Computed values

Crystal & Case & Method & Remark & Residual energy change ΔE (relaxed slab and departed species at rest minus unperturbed slab and free projectile) [eV] \\
\hline
p(2×2)-reconstructed clean Si(100) with buckled dimers & one impact of a neutral 25 eV Ne atom, θi = 0° from the normal, aim point 0.1 Å off the topmost Si, impact parameter b = 0.10 Å (top Si) and 1.82 Å (Si, 1.4 Å deep), T_slab = 0 K & PBEsol on r²SCAN geometries & not checked against measurements; the slab is thin for this impact; not converged with the k-mesh; one trajectory, not a mean & 4.45 \\